Calculated properties

LAK on r²SCAN geometries gives a Zn atom (bonded to 6 O; 3.24 Å from the defect) at an O vacancy holding one H (charge +1; as H on metal; the missing O was bonded to 1 In and 2 Ga; nearest metals Ga at 1.7 Å, Ga at 2.2 Å, In at 2.3 Å, In at 3.0 Å and Zn at 3.4 Å) in In-Ga-Zn oxide (amorphous, 2:1:1 metal atomic ratio) (remark: such values missed their lab check; a learned potential made the glass) a ⁶⁷Zn quadrupolar coupling constant C_Q of 9.1 MHz.